Relaxed structures from a DFT study of Ca on Ga's site in GaN (P63mc)

They can include metastable forms, forms that only their symmetry keeps from distorting, and reference structures, such as a clean host or a free molecule. Many lattices were held, and may come from another functional. Learned potentials proposed many of the starting structures, and made any amorphous part.

A supercell with the defect (1 Ca, 77 Ga and 78 N atoms, charge +1, net moment 2 μB), relaxed in HSE06:
156
Lattice="11.1438 -2.7574 5.1846 -1.592 -8.2721 10.3692 6.3679 -5.5148 -10.3692" pbc="T T T"
N 7.959 -6.44 -8.419
Ga 6.366 -7.358 -7.778
N 6.362 -7.363 -5.826
N 9.522 -7.385 -5.831
N 12.739 -7.351 -5.824
N 4.765 -4.605 -5.827
Ga 6.365 -9.198 -5.183
Ga 11.121 -6.548 -5.152
Ga 4.775 -6.439 -5.185
Ga 7.941 -6.449 -5.182
N 6.374 -9.192 -3.234
N 9.557 -9.194 -3.225
N 12.734 -9.191 -3.227
N 15.923 -9.199 -3.232
N 4.78 -6.436 -3.231
N 7.96 -6.436 -3.233
N 11.141 -6.437 -3.226
N 3.19 -3.678 -3.23
N 6.366 -3.681 -3.233
Ga 4.788 -10.112 -2.588
Ga 7.959 -10.112 -2.597
Ga 11.148 -10.114 -2.586
Ga 14.331 -10.109 -2.597
Ga 6.369 -7.358 -2.593
Ga 9.546 -7.355 -2.588
Ga 12.743 -7.35 -2.592
Ga 15.915 -7.358 -2.597
Ga 4.776 -4.6 -2.591
Ga 7.949 -4.603 -2.581
N 6.371 -12.876 -0.646
N 4.826 -10.115 -0.639
N 7.97 -10.109 -0.647
N 11.151 -10.114 -0.62
N 14.334 -10.112 -0.648
N 3.189 -7.363 -0.638
N 6.375 -7.354 -0.639
N 9.551 -7.35 -0.641
N 12.734 -7.347 -0.642
N 4.779 -4.601 -0.637
N 7.958 -4.597 -0.635
N 11.129 -4.605 -0.612
N 3.186 -1.838 -0.648
Ga 4.78 -11.954 -0.01
Ga 11.153 -11.953 0.009
Ga 7.948 -11.944 -0.03
Ga 14.336 -11.946 -0.008
Ga 3.23 -9.219 0.003
Ga 6.388 -9.19 0.003
Ga 9.547 -9.184 -0.025
Ga 12.755 -9.182 -0.026
Ga 4.79 -6.439 0.002
Ga 7.96 -6.432 0.001
Ga 11.142 -6.438 0.006
Ga 14.326 -6.434 0.001
Ga 3.206 -3.661 0.001
Ga 6.369 -3.682 0.002
Ga 9.548 -3.68 0.012
Ga 1.595 -0.922 -0.008
N 4.767 -11.95 1.947
N 7.931 -11.94 1.927
N 14.347 -11.942 1.935
N 9.53 -9.176 1.931
N 12.761 -9.179 1.929
N 11.141 -11.95 2.033
N 3.188 -9.195 1.958
N 6.369 -9.191 1.959
N 1.594 -6.439 1.964
N 4.774 -6.439 1.955
N 7.953 -6.431 1.953
N 11.144 -6.442 1.959
N 3.182 -3.688 1.952
N 6.364 -3.682 1.955
N 9.55 -3.685 1.96
Ga 9.498 -12.901 2.468
Ga 11.147 -10.053 2.47
Ga 6.346 -12.874 2.574
Ga 12.802 -12.908 2.584
Ga 4.773 -10.114 2.591
Ga 7.953 -10.109 2.58
Ga 14.338 -10.115 2.587
Ga 3.19 -7.365 2.602
Ga 6.365 -7.353 2.593
Ga 9.543 -7.337 2.582
Ga 12.745 -7.343 2.582
Ga 1.591 -4.597 2.602
Ga 4.776 -4.603 2.594
Ga 7.957 -4.595 2.593
Ga 11.147 -4.598 2.588
Ga 3.174 -1.854 2.58
Ga 6.372 -1.846 2.586
N 9.223 -13.054 4.425
N 11.144 -9.737 4.429
N 14.353 -15.666 4.546
N 12.914 -12.972 4.485
N 6.322 -12.884 4.533
N 4.777 -10.114 4.549
N 7.965 -10.116 4.546
N 6.366 -7.354 4.548
N 9.538 -7.312 4.54
N 12.75 -7.324 4.539
N 4.777 -4.599 4.549
N 7.957 -4.59 4.547
N 11.154 -4.604 4.542
N 1.604 -10.116 4.566
N 3.185 -7.354 4.553
N 1.588 -4.605 4.551
Ca 11.081 -11.914 5.038
Ga 12.779 -14.733 5.185
Ga 4.738 -11.948 5.188
Ga 7.835 -11.925 5.223
Ga 3.183 -9.191 5.193
Ga 6.349 -9.183 5.189
Ga 9.467 -9.102 5.226
Ga 12.831 -9.122 5.222
Ga 1.593 -6.441 5.2
Ga 4.772 -6.437 5.191
Ga 7.936 -6.411 5.193
Ga 11.15 -6.424 5.188
Ga 3.177 -3.709 5.193
Ga 6.37 -3.682 5.188
Ga 9.565 -3.695 5.185
N 12.737 -14.71 7.139
N 7.951 -11.951 7.147
N 3.189 -9.189 7.147
N 6.371 -9.193 7.14
N 9.549 -9.19 7.148
N 4.778 -6.435 7.146
N 7.957 -6.437 7.143
N 11.145 -6.441 7.138
N 1.597 -6.437 7.151
N 11.134 -11.947 7.269
Ga 9.554 -12.867 7.811
Ga 12.73 -12.866 7.79
Ga 1.591 -10.109 7.765
Ga 4.777 -10.116 7.773
Ga 7.957 -10.111 7.793
Ga 11.144 -10.118 7.815
Ga -0.003 -7.36 7.769
Ga 3.189 -7.353 7.784
Ga 6.366 -7.354 7.785
Ga 9.553 -7.346 7.787
N 4.781 -10.12 9.722
N 7.964 -10.116 9.735
N 6.368 -7.356 9.745
N 9.553 -7.357 9.731
N 11.142 -10.098 9.761
N 3.192 -7.352 9.751
Ga 3.19 -9.208 10.341
Ga 11.143 -11.953 10.358
Ga 6.37 -9.204 10.362
Ga 9.549 -9.19 10.383
N 11.143 -11.953 12.318
N 3.18 -9.223 12.296
N 6.368 -9.215 12.305
N 9.548 -9.191 12.331
Ga 7.964 -10.122 12.967
